Simulation summary

At the BEEF-vdW on rescaled rev-vdW-DF2 geometries level, Si-terminated C54-TiSi<sub>2</sub>(111) with one Ti atom 1.0 Å below the surface replaced by Mg (lattice constants ordered a < b < c) (remark: the same calculation in rev-vdW-DF2 missed its lab check on pure metals; the clean surface is partly reconstructed) shows a substitution energy (Mg taken from solid Mg, Ti returned to solid Ti) of 1.76 eV and a segregation energy (from the like site 4.7 Å deep, negative if this site is favored) of -1.09 eV.
According to r2SCAN on r2SCAN+rVV10 geometries, intact adsorbed BuNH2 on clean Mo(110) surface (surface concentration Γ = 0.89 nm⁻²) has a work function with the adsorbate of 3.58 eV.
At the r2SCAN level, In on Si's site next to interstitial Na in diamond cubic Si [Fd-3m] (in its lowest form at each charge) shows a relaxation volume (charge 0) of 24.9 Å³, a slope of the formation energy with tensile biaxial strain in the (001) plane (charge 0) of -191 meV/%, a slope of the formation energy with tensile strain under uniaxial stress along [110] (charge 0, minimum over orientations) of -98 meV/% and a slope of the formation energy with tensile strain under uniaxial stress along [110] (charge 0, maximum over orientations) of -81 meV/%.
At the HSE06-D3(BJ)//r2SCAN+rVV10 level, the reaction PH3 → PH2* + H* (opening one of the surface's Si-O bonds) on dried amorphous SiO2, with strained, exposed Si and 1.4 free OH per nm² (1.45 nm² cell) (remark: r2SCAN+rVV10 missed its lab check on barriers; one patch of a glass that a learned potential made; the slab has a lower form) shows an activation barrier (from the adsorbed state) of 0.84 eV and a transition-state energy (relative to the separated reactants) of 0.12 eV.
According to optB88-vdW//r2SCAN+rVV10, a full inhibitor layer of pentanenitrile (bound by BuCN → C5H8N* + ½ H2) on bare (100) face of TiN (in-plane cell area 1.78 nm², areal density of 2.8 molecules/nm²) (remark: r2SCAN+rVV10 missed its lab check on layers' densities and losses) has a mean reaction energy per molecule of -1.22 eV and a reaction energy of putting back the most weakly held molecule of -1.26 eV.
According to r2SCAN, MoSi<sub>2</sub> (molybdenum disilicide) [I4/mmm, tetragonal] (C11b structure, equibiaxial tension in the (110) plane, out-of-plane stress relaxed) (remark: past the first instability in r2SCAN) has a distance between the Si-Si neighbours that the load stretches most (at 10% biaxial strain) of 2.935 Å, a distance between the Si-Si neighbours that the load stretches most (at 12% biaxial strain) of 3.000 Å, a distance between the Si-Si neighbours that the load stretches most (at 14% biaxial strain) of 3.068 Å, a distance between the Si-Si neighbours that the load stretches most (at 16% biaxial strain) of 3.139 Å and a distance between the Si-Si neighbours that the load stretches most (at 18% biaxial strain) of 3.217 Å.
According to LAK on r2SCAN geometries, a Zn atom (bonded to 4 O; 2.47 Å from the defect) at interstitial H (charge -1; as a hydroxyl; nearest metals Ga at 2.3 Å, Zn at 2.5 Å, Ga at 2.7 Å, Ga at 2.8 Å and Zn at 3.0 Å) in a-InGaZnO<sub>4</sub> (low density, 4.75 g/cc) (remark: such values missed their lab check; a learned potential made the glass; it may ionize in a larger cell; metals trap two of the electrons, and in HSE06 such forms are almost never as stable as charge +1; includes a lasting rearrangement of the glass) has a quadrupole coupling C_Q of ⁶⁷Zn of 18.1 MHz.
At the binary-encounter-Bethe (BEB) theory on Hartree-Fock orbitals with an ωB97M-V threshold level, gaseous ZnFBr (name: bromofluorozinc) (remark: not checked against measurements) shows a total electron-impact ionization cross section at 100 eV of 7.20 Å², a total electron-impact ionization cross section at 200 eV of 6.07 Å², a total electron-impact ionization cross section at 500 eV of 3.90 Å² and a total electron-impact ionization cross section at 1000 eV of 2.50 Å².
According to HSE06 on r2SCAN geometries, an O atom (bonded to 1 In and 2 Ga; 2.51 Å from the defect) at an O vacancy (charge +2; the missing O was bonded to 3 In; nearest metals In at 1.9 Å, In at 2.3 Å, In at 2.4 Å, In at 3.1 Å and Ga at 3.2 Å) in amorphous InGaO_x (In/Ga = 1/1) (remark: such values missed their lab check; a learned potential made the glass) has a quadrupole coupling C_Q of ¹⁷O of 4.26 MHz.
At the optB88-vdW//rev-vdW-DF2 level, adsorbed Ru(CH<sub>3</sub>NC(CH<sub>3</sub>)NCH<sub>2</sub>) on Ru(0001) (remark: the same calculation in rev-vdW-DF2 missed its lab check) shows a formation energy (against Ru(s), CH4(g), NH3(g) and H2(g)) of 4.21 eV.
According to HSE06 ΔSCF, an O atom (bonded to 1 B at 1.37 Å and 1 Si at 1.68 Å with an angle of 150°; bonded to the added B; 0.7 Å into the amorphous Si4O5N2 from the interface) at a Si dangling bond (backed by two N and one O) with B in place of the Si (charge 0; 1.6 Å into the amorphous Si4O5N2 from the interface) in a stack of Si(001)–Si<sub>4</sub>O<sub>5</sub>N<sub>2</sub> interface (remark: atoms' shifts narrowly missed their lab check; one small model of the interface) has a core-level O 1s binding-energy shift (relative to the mean line inside the amorphous Si4O5N2 without the defect) of -0.56 eV.
According to rev-vdW-DF2, an ordered monolayer of the thiol C12H26S (R-SH → RS* + H*, R = dodecyl, H* on a surface anion) on bare α-Al2O3(0001) (remark: this kind of calculation missed its lab check) has a packing density with the lowest energy per molecule (out of 2.56, 3.41 and 5.11) of 2.56 molecules/nm².
According to r2SCAN, Se substituting for Pt at the (111) coherent twin boundary in Pt (platinum) [Fm-3m, cubic] (remark: this method missed its lab check; a lower structure may be missing) has a change in the fault energy per 1% of sites (estimated for a dilute random solution) of -8.0 mJ/m².
According to rev-vdW-DF2, a single In-for-Si substitution 4.4 Å under the mixed Co–Si termination of CoSi(100) has a height of In above the clean surface's top atoms of -4.35 Å, a displacement of In from the lattice site of 0.04 Å, a distance from In to the nearest Co of 2.47 Å, a distance from In to the nearest Si of 2.76 Å, a Bader charge of In of 0.43 e and a largest displacement of a host atom of 0.20 Å.
According to r2SCAN + Boltzmann transport with a constant mean free path, Mg<sub>2</sub>Pb (magnesium plumbide) [Pnma, orthorhombic] (crystal structure from r2SCAN, cell edges b, a, c in order of increasing length) (remark: not checked against measurements) has a transverse orbital magnetoresistance Δρ/ρ (averaged over three axes, with field times mean free path at 100 T nm) of 3.1 %, a transverse orbital magnetoresistance Δρ/ρ (averaged over three axes, with field times mean free path at 1000 T nm) of 74 %, a longitudinal orbital magnetoresistance Δρ/ρ (averaged over three axes, with field times mean free path at 100 T nm) of 1.0 % and a longitudinal orbital magnetoresistance Δρ/ρ (averaged over three axes, with field times mean free path at 1000 T nm) of 9.8 %.
According to r2SCAN+rVV10, S-substituted amorphous HfO<sub>2</sub> (7.5 O/nm² replaced, initially bare surface) (1.20 nm² surface cell) (remark: a rebuilt layer, which a real surface needn't reach; from a provisional projection; one patch of a glass that a learned potential made; the slab may be too thin) has a mean S-Hf ICOHP (added S bonded to 2 Hf) of -5.36 eV and a mean S-Hf bond order ICOBI (added S bonded to 2 Hf) of 1.00.
At the one-shot HSE06 on r2SCAN+rVV10 orbitals and geometries level, a free-standing (111) film of 2 cation layers cut from polar orthorhombic (Pca21) ZrO2 (polar axis c, with 1 × (F⁻ added on the positive face and O replaced by F on the negative face) per 46 Å² cell) (remark: not checked against measurements; the k-mesh can miss a band edge) shows an ionisation energy (polarization's positive face) of 8.33 eV, an ionisation energy (polarization's negative face) of 7.76 eV, an electron affinity (polarization's positive face) of 2.89 eV, an electron affinity (polarization's negative face) of 2.32 eV and a calculated band gap (counting any surface states) of 5.44 eV.
At the rev-vdW-DF2//r2SCAN+rVV10 level, the reaction Cl* → Cl(g) (desorption of a radical) at a surface Ga atom at the trench's edge on otherwise clean GaAs(001) with the β2(2×4) reconstruction (one As neighbor left uncapped, A<sub>cell</sub> = 2.55 nm²) (remark: not checked against measurements; a carrier lies partly on the slab's underside) shows a desorption energy of 2.84 eV.
According to r2SCAN on r2SCAN+rVV10 geometries, an O atom (bonded to H and C) of intact adsorbed EtCOOH on clean Rh(111) surface (surface concentration Γ = 1.01 nm⁻²) has a Bader charge of O (ground state) of -1.23 e, a Bader charge of O (with the core hole, counting its charge) of -0.79 e and an adsorbate's gain of Bader electrons with the core hole (which overstates the charge transfer) of 0.57.
At the HSE06-D3(BJ)//r2SCAN+rVV10 level, the etch step (*N)2SiF2 + FNO(g) → (*N)SiF3 + *N(NO) (FNO breaking the Si-N back bond; once the site has reacted with 1 HF) on amorphous Si3N4 with 4.3 F and 4.3 NH per nm² (at the Si that starts bonded to F at 1.58, F at 1.58, N at 1.72 and N at 1.74 Å, whose 1.72 Å bond breaks, 1.16 nm² cell) (remark: r2SCAN+rVV10 missed its lab check on barriers; a lower path may exist; its edge-sharing tetrahedra may be unusually reactive; one patch of a glass that a learned potential made; one site of one small amorphous model; the surface is metastable, as it has a lower form) shows an activation barrier (from the adsorbed state) of 0.91 eV, a transition-state energy (relative to the separated reactants) of 0.55 eV, a reverse barrier of 1.71 eV and an overall barrier (largest rise from any state to a later one) of 0.91 eV.
According to optB88-vdW//rev-vdW-DF2, the reaction Ir(cyclo[C(CHCH3)CHCHCHCH])* → Ir* + cyclo[C(CHCH3)CHCHCHCH]* on Ir(111) precovered with 5.8 O per nm² (1.03 nm² cell) (remark: this method puts whole depositions too far uphill) has a reaction energy (each species adsorbed separately) of -0.23 eV.
According to rev-vdW-DF2, CoI<sub>2</sub>* → CoI* + I* on Co(0001) (remark: this method missed its lab check; no saddle was found on the path) has an energy of the proposed path's top above the adsorbed reactant of 0.17 eV.
According to optB88-vdW//rev-vdW-DF2, AlH<sub>2</sub>Cl(ads) → AlH<sub>2</sub>(ads) + Cl(ads) on IrAl(110) with mixed Al/Ir termination (remark: this method puts whole depositions too far uphill; a bond is so stretched that an adsorbate may be little more than its pieces) has a reaction energy (each species adsorbed separately) of 0.79 eV.
At the r2SCAN ΔSCF on r2SCAN+rVV10 geometries level, a surface Ni atom (bonded to 6 Al and 3 Ni, and to O of the adsorbate; 0.2 Å below the adsorbate-free surface's top heavy atom) beside intact adsorbed SO2 on bare (110) face of NiAl (surface concentration Γ = 1.08 nm⁻²) (remark: its lab check passed, but had no case like this) shows a core-level Ni 2p3/2 binding energy (from the Fermi level, calibrated to one measured line) of 852.27 eV, a core-level Ni 2p3/2 binding-energy shift (relative to the substrate's own line) of -0.61 eV, an initial-state part of the Ni 2p3/2 shift (relative to the substrate's own line) of -0.61 eV and a final-state (screening) part of the Ni 2p3/2 shift (relative to the substrate's own line) of 0.00 eV.